Computed values

## SnPtO4, neutral O vacancy (next to 1 Pt and 2 Sn) in a sheet, 36-atom cell
HSE results
remark: doubtful
electron affinity (EA): 4.92 eV

## BaThSb₂ (barium thorium antimonide) (R3̄m), (112̄0) slab, 9.2 Å thick
r2SCAN+SOC results
electron affinity (EA): 3.02 eV

## Cd₄ZnTe₅ (cadmium zinc telluride) (I4̄), (100) slab, 10.1 Å thick
HSE results
electron affinity (EA): 3.84 eV

## MgZn₂SSe₂ (Imm2), (100) slab, 9.9 Å thick
r2SCAN+D3(BJ)-ATM results
electron affinity (EA): 3.32 eV

## zirconium orthogermanate (I4₁/amd), (110) slab, 9.5 Å thick
GGA-PBEsol results
electron affinity (EA): 4.18 eV

## SrAgBiSe₃ (strontium silver bismuth selenide) (P2₁/m), (010) slab, 6.3 Å thick
rev-vdW-DF2 results
electron affinity (EA): 3.99 eV

## In₂TeS (R3m), 2D slab, 1L nanosheet
r2SCAN+D3(BJ) results
remark: doubtful
electron affinity (EA): 4.61 eV

## Cs₂MoOCl₅ (I4mm), (100) slab, 14.3 Å thick
GGA-PBEsol results
electron affinity (EA): 4.77 eV

## ZrS2I2, Se substituting for I in a sheet, 1 in 12
r²SCAN results
electron affinity (EA): 5.58 eV

## SrSnS3 (R-3), (11-20) surface, 13.6 Å film
MS0 results
electron affinity (EA): 4.26 eV

## wurtzite cadmium monoxide (P6₃mc), (112̄0) slab, 7.2 Å thick
r²SCAN results
electron affinity (EA): 5.12 eV

## In₂TiF₆ (indium titanium fluoride) (C2/m), (010) slab, 7.5 Å thick
GGA-PBEsol results
electron affinity (EA): 4.34 eV

## Cd₂HgS₂Te (I4̄m2), (100) slab, 10.8 Å thick
r2SCAN+D4 results
electron affinity (EA): 4.44 eV

## NaTl₂CrCl₆ (sodium thallium chromium chloride) (P3̄m1), (112̄0) slab, 13.8 Å thick
r²SCAN results
electron affinity (EA): 4.50 eV

## CsScS₂ (cesium scandium sulfide) (P6₃/mmc), (112̄0) slab, 3.8 Å thick
GGA-PBEsol results
electron affinity (EA): 2.31 eV

## GeBiSbTe₄ (Pm), 2D slab, 1L nanosheet
r2SCAN+rVV10 results
remark: doubtful
electron affinity (EA): 4.73 eV

## La2AuP2O (C2/m), (110) surface, 4.0 Å film
r2SCAN+D3(BJ) results
electron affinity (EA): 2.55 eV

## Hf₃TiS₄Se₄ (Cm), 2D slab, 1L nanosheet
r2SCAN+D3(BJ) results
electron affinity (EA): 5.45 eV

## Ca2CdBi2 (Cmc21), (100) surface, 9.5 Å film
vdW-DF3-opt1 results
electron affinity (EA): 3.84 eV

## LaPSe (Pnma), (010) surface, 11.6 Å film
HISS+SOC results
electron affinity (EA): 4.38 eV

## Cs₂In₂As₂S, (110)-oriented slab, thickness t ≈ 12 Å (ordered-cell indices)
r²SCAN results
electron affinity (EA): 2.11 eV

## yttrium orthotantalate (Pmn2₁), (100) slab, 10.6 Å thick
r2SCAN+SOC results
remark: doubtful: the cells may differ in a second way, such as a distortion that only some of them made, so their differences needn't come from the stated change
electron affinity (EA): 2.71 eV

## Cs2SnBr4I2 (I4/mmm), (101) surface, 12.8 Å film
HSE results
electron affinity (EA): 4.45 eV

## In₃Ga₃SSe₅, zinc on the gallium site (next to 1 In, 2 S and 1 Se) in a sheet, 1 out of 9
r²SCAN results
electron affinity (EA): 5.53 eV